1. monoclinic LiFrF$_2$ (C2/c): r²SCAN CBM effective mass 0.42 mₑ
2. cubic BiAgSrBa (F$\bar{4}$3m): r2SCAN+rVV10 CBM effective mass 0.14 mₑ
3. monoclinic IrZnCaO$_5$ (C2/c): r²SCAN CBM effective mass 2.10 mₑ
4. trigonal TiPuPbO$_6$ (P$\bar{3}$1c): r²SCAN CBM effective mass 32.00 mₑ
5. monoclinic BiCeNa$_2$S$_4$ (P2/m): r²SCAN CBM effective mass 0.49 mₑ
6. tetragonal AlInSb$_2$ (P$\bar{4}$m2): r2SCAN+rVV10 CBM effective mass 0.15 mₑ
7. tetragonal AlGaMgS$_4$ (I$\bar{4}$): r²SCAN CBM effective mass 0.36 mₑ
8. monoclinic Al$_2$BaGe$_2$O$_8$ (C2/c): r²SCAN CBM effective mass 0.46 mₑ
9. monoclinic AgPO$_2$F$_2$ (C2/c): r²SCAN CBM effective mass 0.98 mₑ
10. triclinic PdCuAg$_2$Cl$_6$ (P1): r2SCAN+rVV10 CBM effective mass 6.50 mₑ
11. Li2AgPtF8 (Cmmm): r²SCAN CBM effective mass 24.00 mₑ
12. Ba2Pd(PO4)2 (C2/m): r²SCAN CBM effective mass 2.50 mₑ
13. orthorhombic SnInAuS$_3$ (Cmcm): r²SCAN CBM effective mass 0.49 mₑ
14. monoclinic VPaCl$_6$ (C2/m): r2SCAN+U+rVV10 CBM effective mass 3.20 mₑ
15. tetragonal Cu$_2$GdNaF$_8$ (I422): r²SCAN CBM effective mass 3.70 mₑ
16. tetragonal Au$_2$CaBr$_8$ (I422): r2SCAN+rVV10 CBM effective mass 0.50 mₑ
17. cubic MgSrBaTeO$_6$ (F$\bar{4}$3m): r²SCAN CBM effective mass 0.39 mₑ
18. RbYIn2Cl6 (R3): r2SCAN+rVV10 CBM effective mass 1.10 mₑ
19. orthorhombic CmCoH$_4$ (Cmcm): r²SCAN CBM effective mass 1.20 mₑ
20. CsZnBe3F9 (P-6c2): r²SCAN CBM effective mass 0.61 mₑ
21. monoclinic VF$_4$ (C2/c): r2SCAN+U+rVV10 CBM effective mass 14.00 mₑ
22. tetragonal Mn$_2$TlRb$_2$Cl$_7$ (I4/mmm): r2SCAN+U+rVV10 CBM effective mass 3.20 mₑ
23. tetragonal Fe$_2$Cu$_{10}$Sb$_4$S$_{13}$ (I$\bar{4}$2m): r²SCAN CBM effective mass 1.90 mₑ
24. monoclinic Dy$_3$SbO$_3$ (C2/m): r²SCAN CBM effective mass 2.60 mₑ